Relaxed structures from a DFT study of a Ge vacancy near the interface of SiO2 on Ge(001)

They can include metastable forms and reference structures, such as a clean host or a free molecule. Learned potentials proposed many of the starting structures, and made any amorphous part.

A periodic cell (Ge95H4O71Si30, charge -4), relaxed in HSE06:
200
Lattice="11.3532 0 0 0 11.3532 0 -0.0758 -0.4005 28.642" pbc="T T T"
O 11.338 5.703 0.374
O 5.64 11.218 0.38
Ge 9.825 10.108 0.677
Ge 6.939 6.873 0.797
Ge 10.275 4.387 0.901
Ge 6.684 1.12 1.068
Ge 1.991 1.844 1.118
Ge 3.638 3.686 1.068
Ge 4.515 10.049 1.076
Ge 1.135 6.79 1.166
Ge 8.43 5.475 2.169
Ge 11.174 8.578 2.186
Ge 0.05 2.746 2.319
Ge 5.663 8.335 2.335
Ge 8.438 11.288 2.298
Ge 5.453 2.728 2.392
Ge 2.852 11.294 2.387
Ge 2.709 5.467 2.453
Ge 9.814 7.023 3.612
Ge 9.896 1.338 3.694
Ge 7.022 4.12 3.68
Ge 4.191 6.943 3.739
Ge 1.332 9.847 3.676
Ge 7.098 9.779 3.749
Ge 4.214 1.268 3.909
Ge 1.321 4.117 3.912
Ge 8.447 2.724 5.125
Ge 5.634 5.54 5.149
Ge 11.222 5.626 5.146
Ge 2.746 8.4 5.11
Ge 11.297 11.254 5.137
Ge 8.482 8.367 5.171
Ge 5.663 11.178 5.212
Ge 2.768 2.691 5.278
Ge 1.326 1.28 6.638
Ge 7.066 1.288 6.591
Ge 4.22 4.134 6.612
Ge 9.831 4.174 6.562
Ge 1.338 7 6.576
Ge 7.028 6.969 6.579
Ge 4.168 9.785 6.582
Ge 9.9 9.81 6.574
Ge 5.614 2.683 8.024
Ge 11.259 2.754 7.99
Ge 2.77 5.564 7.987
Ge 8.43 5.558 8.017
Ge 5.599 8.369 7.992
Ge 11.313 8.422 8.035
Ge 2.759 11.207 8.026
Ge 8.473 11.218 7.999
Ge 9.883 1.299 9.405
Ge 1.371 4.126 9.424
Ge 7.029 4.121 9.434
Ge 4.176 6.977 9.427
Ge 9.867 6.978 9.432
Ge 7.003 9.817 9.404
Ge 4.185 1.263 9.459
Ge 1.356 9.827 9.499
Ge 8.445 2.678 10.826
Ge 5.588 5.531 10.832
Ge 11.309 5.559 10.839
Ge 8.431 8.415 10.83
Ge 0.006 0.022 10.886
Ge 2.68 2.61 10.879
Ge 2.885 8.476 10.878
Ge 5.525 11.111 10.887
Ge 6.983 1.248 12.203
Ge 4.19 4.043 12.209
Ge 9.903 4.07 12.228
Ge 1.4 7.04 12.193
Ge 6.989 6.988 12.244
Ge 9.861 9.904 12.181
Ge 3.951 10.032 12.545
Ge 1.597 1.056 12.551
Ge 8.456 5.524 13.546
Ge 2.783 5.515 13.568
Ge 5.517 8.413 13.644
Ge 0.042 8.602 13.555
Ge 8.389 -0.124 13.683
Ge -0.015 2.636 13.65
Ge 5.533 2.551 13.681
Ge 9.958 7.031 14.746
Ge 3.807 0.966 14.755
Ge 7.059 4.037 14.93
Ge 1.643 10.014 14.961
Ge 9.892 1.223 15.126
Ge 1.338 4.177 15.059
Ge 4.121 6.945 15.077
Ge 6.93 9.793 15.131
Ge 0.405 6.19 16.135
Ge 3.106 2.894 16.201
Ge 8.694 8.475 16.207
Ge 8.795 3.024 16.334
Ge 5.459 5.263 16.285
Ge 2.192 7.93 16.252
Ge 5.4 -0.046 16.437
Ge 11.096 10.807 16.441
H 9.858 4.11 16.531
O 4.252 4.107 16.864
O 9.904 9.561 16.87
O 6.543 0.979 17.371
O 10.899 6.072 17.736
O 8.236 7.603 17.692
H 2.519 8.076 17.749
O 2.452 2.333 17.806
O 6.379 5.676 17.788
O 4.571 10.448 17.826
O 8.357 2.7 18.053
O 5.695 8.108 18.136
O 11.267 -0.03 18.186
Si 6.912 7.067 18.395
Si 7.041 1.93 18.554
O 1.286 4.516 18.768
Si 5.15 9.41 18.896
O 5.918 2.985 19.022
Si 2.246 3.268 19.073
Si 0.164 5.602 19.124
O 8.935 10.516 19.365
Si 10.538 10.723 19.475
O 3.58 3.924 19.694
O 6.363 10.016 19.766
O 7.323 1.105 19.924
O 0.826 6.866 19.911
O 11.08 9.261 19.918
O 7.257 7.007 20.018
O 4.053 8.899 19.975
Si 5.091 3.731 20.141
O 10.409 4.933 20.095
Si 7.614 10.904 20.181
O 1.63 2.408 20.316
O 5.606 5.192 20.526
O 10.816 0.375 20.732
Si 0.51 8.186 20.772
Si 6.899 5.895 21.13
O 9.557 2.656 21.192
Si 9.594 4.267 21.294
O 8.095 4.829 21.293
Si 3.412 8.399 21.343
O 1.869 8.868 21.342
O 3.389 6.775 21.491
O 5.121 2.951 21.575
Si 10.438 1.459 21.84
Si 1.625 2.896 21.849
O 1.684 4.542 21.842
O 7.829 10.668 21.771
O 11.075 7.688 22.117
O 0.367 2.164 22.528
Si 2.68 5.683 22.457
O 6.522 6.424 22.639
O 4.197 9.072 22.6
O 2.874 2.422 22.747
O 10.318 4.614 22.715
Si 4.246 3.259 22.891
Si 8.176 0.087 23.132
O 9.656 0.708 23.051
O 3.872 4.821 23.15
O 7.168 1.322 23.399
O 1.783 6.562 23.484
O 4.865 0.139 23.567
Si 0.388 7.396 23.562
Si 4.368 9.997 23.907
O 8.348 5.373 24.143
Si 5.793 1.28 24.23
O 5.067 2.712 24.151
Si 9.928 5.148 24.176
Si 7.083 6.345 24.16
O 0.65 8.823 24.261
O 7.982 10.39 24.346
O 10.713 6.531 24.454
O 7.566 7.825 24.558
O 2.932 10.167 24.612
O 5.519 9.39 24.885
Si 7.121 9.266 25.116
Si 1.656 9.49 25.317
O 10.222 4.124 25.397
O 6.149 5.753 25.37
O 6.094 1.019 25.803
O 8.306 2.436 26.076
O 0.83 10.578 26.188
O 2.233 8.318 26.266
Si 9.209 3.686 26.588
H 9.665 7.989 26.638
O 7.53 9.335 26.684
Si 6.876 2.067 26.763
O 6.016 3.458 26.803
Si 6.543 4.995 26.774
O 8.171 4.912 26.909
Si 8.655 8.543 27.569
Si 0.807 10.857 27.794
O 9.953 3.257 27.939
Si 2.45 8.354 27.863
O 1.651 0.846 28.077
O 5.942 5.745 28.077
O 7.175 1.492 28.217
O 3.946 8.807 28.225
H 3.906 3.632 28.265
O 2.062 6.918 28.437
O 10.72 -0.355 28.496
O 8.02 7.397 28.481
O 1.461 9.512 28.465

A periodic cell (Ge95H4O71Si30, charge +1, net moment 1 μB), relaxed in HSE06:
200
Lattice="11.3532 0 0 0 11.3532 0 -0.0758 -0.4005 28.642" pbc="T T T"
O 11.342 5.706 0.389
O 5.654 11.216 0.395
Ge 9.845 10.124 0.621
Ge 6.939 6.873 0.799
Ge 10.282 4.387 0.888
Ge 6.701 1.121 1.055
Ge 2.021 1.852 1.107
Ge 3.666 3.696 1.059
Ge 1.15 6.799 1.14
Ge 4.521 10.045 1.053
Ge 11.186 8.587 2.15
Ge 8.443 5.475 2.161
Ge 0.07 2.746 2.297
Ge 5.664 8.335 2.325
Ge 8.458 11.278 2.267
Ge 5.472 2.727 2.385
Ge 2.723 5.475 2.432
Ge 2.872 11.296 2.378
Ge 9.832 7.03 3.581
Ge 1.345 9.842 3.648
Ge 9.916 1.332 3.656
Ge 7.042 4.117 3.664
Ge 4.202 6.946 3.719
Ge 7.114 9.781 3.715
Ge 4.237 1.272 3.897
Ge 1.337 4.121 3.883
Ge 8.479 2.723 5.094
Ge 5.655 5.548 5.119
Ge 11.237 5.626 5.114
Ge 2.76 8.4 5.087
Ge 8.497 8.371 5.138
Ge 11.314 11.255 5.104
Ge 5.697 11.181 5.189
Ge 2.789 2.705 5.252
Ge 9.854 4.174 6.532
Ge 1.352 6.991 6.543
Ge 7.057 6.967 6.544
Ge 4.193 9.789 6.541
Ge 9.918 9.808 6.535
Ge 1.353 1.278 6.593
Ge 7.107 1.294 6.563
Ge 4.248 4.15 6.58
Ge 5.67 2.717 7.975
Ge 11.289 2.741 7.951
Ge 2.793 5.57 7.967
Ge 8.457 5.562 7.99
Ge 5.617 8.371 7.95
Ge 11.317 8.407 7.989
Ge 2.794 11.217 7.983
Ge 8.512 11.218 7.98
Ge 4.235 1.293 9.375
Ge 9.919 1.311 9.385
Ge 1.372 4.128 9.378
Ge 7.067 4.139 9.413
Ge 4.226 6.977 9.396
Ge 9.885 6.98 9.405
Ge 1.382 9.813 9.416
Ge 7.042 9.789 9.355
Ge 0.02 -0.071 10.846
Ge 5.627 -0.147 10.805
Ge 2.808 2.688 10.811
Ge 8.492 2.691 10.805
Ge 5.622 5.549 10.825
Ge -0.02 5.555 10.809
Ge 2.844 8.447 10.829
Ge 8.44 8.41 10.819
Ge 7.049 1.28 12.198
Ge 4.238 4.089 12.225
Ge 9.95 4.069 12.193
Ge 1.448 6.978 12.182
Ge 6.991 7.013 12.241
Ge 9.853 9.896 12.184
Ge 1.543 1.211 12.33
Ge 4.153 9.938 12.308
Ge 11.26 8.391 13.448
Ge 5.555 2.55 13.639
Ge 8.407 5.446 13.556
Ge 2.824 5.529 13.611
Ge 8.416 -0.118 13.684
Ge 0.046 2.66 13.708
Ge 5.56 8.466 13.771
Ge 3.916 1.07 14.818
Ge 9.919 6.87 14.791
Ge 6.992 4.028 14.961
Ge 9.796 1.379 15.089
Ge 1.405 4.161 15.083
Ge 4.111 6.986 15.138
Ge 7.026 9.852 15.2
Ge 0.859 9.424 15.47
Ge 0.342 6.036 16.239
Ge 8.795 8.455 16.224
Ge 3.15 2.95 16.296
Ge 5.509 5.341 16.344
Ge 8.72 3.118 16.407
Ge 5.419 -0.083 16.499
Ge 2.18 7.686 16.524
O 10.331 9.458 16.463
Ge 10.997 -0.159 16.578
H 9.789 4.195 16.578
O 4.274 4.2 16.895
O 6.414 1.119 17.328
O 6.627 5.77 17.676
O 2.481 2.349 17.836
O 10.795 5.949 17.773
O 8.383 7.807 17.798
O 4.586 10.398 17.823
H 2.493 7.976 17.986
O 8.357 2.629 18.066
O 5.786 8.117 18.12
O 11.186 0.047 18.296
Si 7.049 7.145 18.436
Si 6.975 1.967 18.586
O 1.292 4.529 18.73
Si 5.172 9.37 18.934
O 5.934 3.096 19.022
Si 2.241 3.289 19.126
Si 0.122 5.541 19.184
O 8.905 10.575 19.35
Si 10.494 10.738 19.614
O 3.582 3.945 19.703
O 6.363 9.998 19.8
O 7.213 1.094 19.91
O 0.743 6.865 19.874
O 4.051 8.816 19.937
O 11.039 9.252 19.892
O 7.367 7.031 20.034
O 10.406 4.816 20.125
Si 5.099 3.824 20.169
Si 7.59 10.922 20.228
O 1.588 2.43 20.328
O 5.613 5.316 20.42
Si 0.478 8.181 20.776
O 10.804 0.344 20.859
Si 6.916 5.913 21.134
O 9.516 2.6 21.276
O 8.066 4.794 21.263
Si 3.391 8.388 21.344
O 1.854 8.876 21.262
Si 9.559 4.215 21.351
O 3.344 6.771 21.507
O 5.18 3.089 21.606
O 7.879 10.715 21.79
Si 1.623 2.908 21.88
O 1.669 4.552 21.852
Si 10.431 1.451 21.968
O 11.058 7.699 22.116
Si 2.646 5.695 22.506
O 0.38 2.174 22.58
O 6.51 6.411 22.63
O 4.178 9.105 22.56
O 2.918 2.428 22.693
O 10.295 4.609 22.738
Si 4.258 3.3 22.921
Si 8.171 0.095 23.202
O 9.665 0.696 23.173
O 3.841 4.845 23.2
O 7.159 1.327 23.425
O 1.738 6.58 23.507
O 4.862 0.143 23.574
Si 0.345 7.415 23.585
Si 4.343 10.006 23.898
O 8.314 5.346 24.141
O 5.064 2.722 24.169
Si 9.898 5.155 24.199
Si 7.057 6.329 24.166
Si 5.777 1.283 24.254
O 0.606 8.847 24.268
O 7.937 10.373 24.374
O 10.655 6.556 24.456
O 7.537 7.811 24.55
O 2.897 10.176 24.576
O 5.473 9.367 24.878
Si 7.071 9.238 25.124
Si 1.633 9.511 25.307
O 10.213 4.144 25.421
O 6.123 5.742 25.375
O 6.075 1.025 25.828
O 8.287 2.455 26.083
O 0.822 10.598 26.199
O 2.222 8.34 26.255
Si 9.191 3.699 26.597
H 9.615 7.901 26.63
O 7.481 9.28 26.699
Si 6.863 2.078 26.773
O 6.001 3.466 26.849
Si 6.53 5 26.78
O 8.158 4.93 26.933
Si 8.637 8.513 27.552
Si 2.453 8.367 27.844
Si 0.83 10.874 27.797
O 9.931 3.256 27.953
O 1.691 0.856 28.084
O 5.946 5.781 28.082
O 7.19 1.501 28.229
O 3.955 8.805 28.219
H 3.957 3.645 28.266
O 2.074 6.927 28.428
O 10.763 -0.315 28.545
O 1.479 9.526 28.477
O 8.051 7.466 28.614

A periodic cell (Ge95H4O71Si30), relaxed in HSE06:
200
Lattice="11.3532 0 0 0 11.3532 0 -0.0758 -0.4005 28.642" pbc="T T T"
O 0.016 5.719 0.416
O 5.676 11.22 0.44
Ge 9.846 10.128 0.651
Ge 6.96 6.897 0.815
Ge 10.305 4.402 0.918
Ge 6.717 1.137 1.086
Ge 2.038 1.858 1.134
Ge 3.681 3.709 1.091
Ge 4.54 10.055 1.105
Ge 1.171 6.81 1.187
Ge 8.476 5.514 2.189
Ge 11.205 8.605 2.189
Ge 0.096 2.765 2.334
Ge 8.48 11.303 2.303
Ge 5.497 2.753 2.417
Ge 5.693 8.348 2.368
Ge 2.899 11.318 2.427
Ge 2.747 5.488 2.475
Ge 9.862 7.055 3.637
Ge 9.939 1.356 3.698
Ge 7.068 4.153 3.698
Ge 1.364 9.866 3.695
Ge 4.227 6.962 3.765
Ge 7.14 9.804 3.758
Ge 4.266 1.302 3.945
Ge 1.363 4.14 3.928
Ge 8.506 2.754 5.134
Ge 2.79 8.426 5.131
Ge -0.013 -0.068 5.153
Ge 5.684 5.575 5.169
Ge 11.272 5.651 5.166
Ge 8.524 8.403 5.19
Ge 5.731 11.211 5.235
Ge 2.814 2.731 5.304
Ge 7.148 1.32 6.619
Ge 4.28 4.174 6.635
Ge 9.884 4.201 6.582
Ge 1.394 7.017 6.601
Ge 7.076 7.008 6.601
Ge 4.221 9.824 6.587
Ge 9.947 9.844 6.594
Ge 1.367 1.317 6.652
Ge 2.822 -0.095 8.026
Ge 5.7 2.733 8.03
Ge 11.303 2.779 8.023
Ge 2.839 5.6 8.029
Ge 8.487 5.596 8.026
Ge 0.007 8.447 8.038
Ge 5.646 8.422 8.009
Ge 8.563 -0.092 8.056
Ge 4.262 1.313 9.444
Ge 1.424 4.147 9.442
Ge 9.925 7.012 9.438
Ge 7.071 9.852 9.427
Ge 9.955 1.351 9.506
Ge 7.102 4.166 9.453
Ge 4.25 7.03 9.464
Ge 1.413 9.874 9.474
Ge 0.017 5.589 10.838
Ge 5.675 5.583 10.847
Ge 8.498 8.45 10.842
Ge 5.656 -0.103 10.89
Ge 2.869 2.734 10.883
Ge 8.46 2.726 10.908
Ge 2.845 8.482 10.876
Ge 0.09 -0.023 10.952
Ge 9.988 4.11 12.23
Ge 1.404 7.069 12.234
Ge 9.871 9.947 12.234
Ge 4.304 4.147 12.278
Ge 7.098 7 12.253
Ge 6.965 1.36 12.364
Ge 4.249 9.87 12.375
Ge 1.626 1.295 12.477
Ge 8.529 5.525 13.575
Ge 2.88 5.638 13.586
Ge -0.029 8.538 13.579
Ge 8.459 -0.021 13.726
Ge 0.055 2.702 13.708
Ge 5.665 8.397 13.701
Ge 5.398 2.62 13.907
Ge 3.088 -0.139 14.154
Ge 7.118 4.051 14.898
Ge 9.943 7.011 14.862
Ge 1.426 4.265 14.992
Ge 9.973 1.32 15.145
Ge 6.985 9.9 15.106
Ge 4.23 7.002 15.154
Ge 1.415 9.73 15.2
Ge 3.355 3.1 16.154
Ge 5.081 -0.204 16.28
Ge 5.691 5.381 16.312
Ge 0.423 6.159 16.254
Ge 8.671 8.544 16.304
Ge 8.727 2.978 16.373
Ge 2.289 7.819 16.437
Ge 11.08 10.936 16.517
O 9.933 9.635 16.794
O 4.359 4.344 16.876
H 9.655 4.016 17.005
O 5.571 1.288 17.136
O 8.027 2.071 17.72
O 2.607 2.446 17.661
O 6.759 5.669 17.716
O 4.558 10.192 17.706
O 10.838 5.996 17.763
O 8.224 7.875 17.852
H 2.537 8.109 17.913
O -0.041 -0.032 18.232
O 5.583 7.823 18.198
Si 6.567 1.818 18.325
Si 6.998 7.068 18.5
O 1.278 4.511 18.699
Si 5.122 9.217 18.87
O 5.971 3.158 18.963
Si 2.293 3.295 19.007
Si 0.129 5.542 19.175
O 8.891 10.734 19.291
Si 10.497 10.734 19.506
O 6.72 0.837 19.583
O 3.598 3.982 19.632
O 6.457 9.698 19.63
O 0.733 6.855 19.903
O 10.928 9.22 19.893
O 3.99 8.9 19.958
Si 5.106 3.827 20.12
O 10.385 4.824 20.102
O 7.384 6.984 20.087
Si 7.479 10.858 20.051
O 1.669 2.389 20.2
O 5.604 5.305 20.457
O 10.86 0.337 20.749
Si 0.417 8.186 20.772
O 9.498 2.578 21.175
Si 6.912 5.881 21.18
Si 9.552 4.189 21.326
O 8.053 4.752 21.302
Si 3.332 8.407 21.337
O 1.792 8.889 21.265
O 5.161 3.037 21.533
O 3.31 6.784 21.464
O 7.711 10.817 21.639
O 1.666 4.519 21.746
Si 10.427 1.421 21.843
Si 1.635 2.871 21.753
O 11.021 7.702 22.13
O 0.373 2.159 22.444
Si 2.624 5.666 22.424
O 2.901 2.396 22.619
O 4.123 9.092 22.573
O 10.281 4.545 22.732
O 6.504 6.379 22.675
Si 4.241 3.264 22.848
O 9.628 0.652 23.02
Si 8.114 0.102 23.065
O 3.825 4.814 23.109
O 7.152 1.35 23.404
O 1.711 6.516 23.451
O 4.866 0.124 23.574
Si 0.34 7.381 23.575
Si 4.341 9.989 23.904
O 5.034 2.709 24.119
Si 5.772 1.284 24.234
Si 9.9 5.109 24.194
O 8.314 5.307 24.164
Si 7.069 6.305 24.202
O 7.91 10.335 24.204
O 0.644 8.788 24.296
O 10.655 6.513 24.443
O 7.567 7.783 24.578
O 2.912 10.164 24.618
O 5.492 9.338 24.855
Si 7.099 9.242 25.066
Si 1.652 9.476 25.339
O 10.223 4.116 25.431
O 6.135 5.741 25.421
O 6.083 1.033 25.807
O 8.308 2.438 26.109
O 0.834 10.564 26.227
O 2.254 8.322 26.297
Si 9.209 3.686 26.622
H 9.65 7.947 26.646
O 7.558 9.378 26.624
Si 6.873 2.065 26.776
O 6.011 3.452 26.848
Si 6.543 4.985 26.818
O 8.172 4.913 26.959
Si 8.644 8.567 27.532
Si 0.847 10.862 27.824
Si 2.483 8.364 27.888
O 9.957 3.264 27.98
O 1.705 0.846 28.111
O 5.957 5.732 28.139
O 7.184 1.482 28.23
H 3.963 3.662 28.297
O 3.98 8.816 28.263
O 2.11 6.928 28.479
O 7.974 7.503 28.52
O 1.499 9.52 28.51
O 10.776 -0.324 28.562
